Calculated properties

Formula & Space group & Method & Remark & Result \\
\hline
Ni$_2$RhSn & No. 12 & r²SCAN & - & Sn 5p electron count per atom (filled states) 2.9; E$_F$-referenced center of mass of the occupied Sn 5p partial DOS -4.40 eV \\
Ba$_3$Ge$_4$Si$_2$ & No. 12 & r²SCAN & - & bare conduction-electron plasma energy E$_p$ 2.53 eV; lowest unscreened intraband plasma energy over electric-field directions 1.95 eV; first (lowest) plasmon energy 11.57 eV; α$_s$ (opaque sample) 60 %; VLT (10 nm film) 31 %; hyperbolic spectral bandwidth Δ(ħω) 0.00 eV \\
SrPdN & No. 131 & r²SCAN & - & V$_{zz}$(Sr) -3.78 ×10²¹ V/m²; Sr quadrupolar asymmetry parameter η$_Q$ 0.00; magnitude of the Sr quadrupole coupling constant 27.9 MHz; frequency of the uppermost Sr NQR line 4.64 MHz; V$_{zz}$(N) -1.01 ×10²¹ V/m²; N quadrupolar asymmetry parameter η$_Q$ 0.16 \\
YPd$_4$Al$_3$ & No. 166 & r²SCAN & - & K$_0$ 122 GPa \\
C$_{13}$H$_{14}$N$_2$O$_6$S & No. 2 & r²SCAN+rVV10 & - & calculated bandgap energy 3.52 eV \\
Ta3Nb3Ru2 & Immm & r²SCAN & - & hyperbolic spectral bandwidth Δ(ħω) 0.00 eV; average imaginary part of the interband relative permittivity (800–2500 nm) 53 \\
Ti5Bi2As2 & Cmce & r²SCAN & - & ρ × λ (worst axis) 39.9 ×10⁻¹⁶ Ω m² \\
TiNbO4 & Cm & r²SCAN+U & - & elastic stiffness C46 23.1 GPa \\
C$_{15}$H$_{10}$Cl$_2$O & No. 2 & r²SCAN+rVV10 & - & formation enthalpy -0.07 eV atom⁻¹ \\
Ti$_2$TaSe$_6$ & No. 162 & r²SCAN+rVV10 & - & volume 22.1 Å3/atom \\
YZrPt2 & P21/m & r²SCAN & - & Y 4d electron count per atom (filled states) 2.0; E$_F$-referenced center of mass of the occupied Y 4d partial DOS -2.51 eV; Zr 4d electron count per atom (filled states) 2.9; E$_F$-referenced center of mass of the occupied Zr 4d partial DOS -2.82 eV; Pt 5d electron count per atom (filled states) 8.9; E$_F$-referenced center of mass of the occupied Pt 5d partial DOS -3.71 eV \\
Sr$_3$Sc$_2$Bi$_4$ & No. 12 & r²SCAN+rVV10 & - & plasma frequency 1.38 eV; RMS Fermi velocity 2.32 ×10⁵ m/s; product of electrical resistivity ρ and carrier mean free path λ 73.1 ×10⁻¹⁶ Ω m²; plasma frequency along the direction where it is lowest 0.57 eV; maximum plasma frequency 2.10 eV; ρ$_{0λ}$ along the best axis 38.6 ×10⁻¹⁶ Ω m² \\
Rb3U3ZrS8 & R-3m & r²SCAN+rVV10 & - & ⟨V$_{Bader}$⟩(Rb) 27.7 Å³; ⟨V$_{Bader}$⟩(U) 21.0 Å³; ⟨V$_{Bader}$⟩(Zr) 13.4 Å³; ⟨V$_{Bader}$⟩(S) 31.8 Å³ \\
Rb2OsF6 & P-3m1 & r²SCAN & - & nearest-neighbour bond length d(Os–F) 1.95 Å; nearest-neighbour bond length d(Rb–F) 2.93 Å \\
Ru4AuAl5 & P4/mmm & r²SCAN & - & formation enthalpy -0.69 eV atom⁻¹ \\
KCr3Te3 & P63/m & r²SCAN & - & size of the spin moment per chromium atom with spin-orbit interaction included 3.47 μ_B \\
PdV$_4$Te$_8$ & No. 166 & r²SCAN+rVV10 & - & N(E$_F$) with SOC 0.68 per eV per atom \\
MnInPuCl$_6$ & No. 163 & r²SCAN+U+rVV10 shifted to the HSE06 gap & - & threshold energy for direct absorption of 1 per micrometer 3.90 eV; calculated absorption onset relative to the band gap 0.74 eV; threshold energy for direct absorption of 10 per micrometer 5.76 eV; direct optical absorption coefficient α at λ = 589 nm 0.00 per μm; theoretical maximum power conversion efficiency of a 0.5 μm thick solar cell from direct absorption 0.5 % \\
MgPd$_6$As$_4$ & No. 187 & r²SCAN & - & interband part of Im ε(ω) at a photon energy of 3 eV 11; interband part of Im ε(ω) at a photon energy of 5 eV 8.1 \\
InIrSe$_3$ & No. 12 & r²SCAN shifted to the HSE06 gap & - & calculated absorption onset relative to the band gap 0.64 eV; threshold energy for direct absorption of 10 per micrometer 1.96 eV; direct optical absorption coefficient α at λ = 589 nm 21 per μm; theoretical maximum power conversion efficiency of a 0.5 μm thick solar cell from direct absorption 15.9 % \\
B2 MgTl & - & r²SCAN & - & ratio of absorption cross-section to particle volume for a small sphere suspended in water at wavelengths of 400 to 700 nm 12 μm²/μm³; ratio of absorption cross-section to particle volume for a small sphere suspended in water at wavelengths of 700 to 1350 nm 0.55 μm²/μm³ \\
AgNi(O2)2 & P-1 & r²SCAN+U & - & plasma frequency 2.50 eV; RMS Fermi velocity 3.04 ×10⁵ m/s; product of electrical resistivity ρ and carrier mean free path λ 24.7 ×10⁻¹⁶ Ω m²; plasma frequency along the direction where it is lowest 0.64 eV; maximum plasma frequency 3.06 eV; ρ$_{0λ}$ along the best axis 16.6 ×10⁻¹⁶ Ω m² \\
C$_{12}$H$_{15}$NO$_4$S & No. 2 & r²SCAN+rVV10 & - & calculated bandgap energy 3.38 eV \\
Cu3Zn(OH)6Cl2 & P-3m1 & r²SCAN+U+rVV10 & - & average Bader charge of Cu 1.23 e; average Bader charge of Zn 1.43 e; average Bader charge of O -1.21 e; average Bader charge of H 0.60 e; average Bader charge of Cl -0.74 e \\
PdBrCl & No. 14 & r²SCAN+rVV10 & - & Pd 4d electron count per atom (filled states) 8.8; centre of gravity of the occupied Pd 4d states with respect to the top of the valence band -1.96 eV; Br 4p electron count per atom (filled states) 5.2; centre of gravity of the occupied Br 4p states with respect to the top of the valence band -2.92 eV; Cl 3p electron count per atom (filled states) 5.3; centre of gravity of the occupied Cl 3p states with respect to the top of the valence band -3.26 eV \\
NaAg$_2$SbCl$_6$ & No. 146 & r²SCAN+rVV10 & - & nearest-neighbour bond length d(Ag–Cl) 2.60 Å; nearest-neighbour bond length d(Sb–Cl) 2.62 Å; nearest-neighbour bond length d(Na–Cl) 2.75 Å \\
MgPd$_4$In & No. 65 & r²SCAN & - & volume 15.9 Å3/atom \\
ordered Hf$_{0.8}$Zr$_{0.2}$Ru & No. 123 & r²SCAN & - & interband part of Im ε(ω) at a photon energy of 0.5 eV 23; interband part of Im ε(ω) at a photon energy of 0.75 eV 36; interband part of Im ε(ω) at a photon energy of 1 eV 26; interband part of Im ε(ω) at a photon energy of 1.25 eV 23; interband part of Im ε(ω) at a photon energy of 1.5 eV 21; interband part of Im ε(ω) at a photon energy of 2 eV 24 \\
La$_3$IrIn$_2$ & No. 65 & r²SCAN & - & La 5d electron count per atom (filled states) 2.1; E$_F$-referenced center of mass of the occupied La 5d partial DOS -2.07 eV; La 4f electron count per atom (filled states) 0.2; E$_F$-referenced center of mass of the occupied La 4f partial DOS -1.76 eV; Ir 5d electron count per atom (filled states) 7.9; E$_F$-referenced center of mass of the occupied Ir 5d partial DOS -2.86 eV \\
Hf$_3$Ni$_7$P$_4$ & No. 12 & r²SCAN & - & ratio of absorption cross-section to particle volume for a small sphere suspended in water at wavelengths of 400 to 700 nm 13 μm²/μm³; ratio of absorption cross-section to particle volume for a small sphere suspended in water at wavelengths of 700 to 1350 nm 4.7 μm²/μm³ \\
BaScZn4 & P6/mmm & r²SCAN & metallic, and in good metals electrons carry most of the heat & ratio of bulk to shear moduli (K/G) 2.34; P-wave velocity V$_P$ 3.92 km/s; transverse sound velocity 2.04 km/s; mean sound velocity v$_m$ 2.29 km/s; Debye temperature 242 K; theoretical minimum κ$_L$ 0.56 W/mK \\
BaCa2BiAs & P4mm & r²SCAN+rVV10 & - & band gap pressure coefficient 76.8 meV/GPa; calculated ∂E$_g$/∂(ln V) -1.97 eV; calculated hydrostatic deformation potential of the lowest direct gap (dE/d ln V) -1.53 eV; incompressibility K 25.7 GPa \\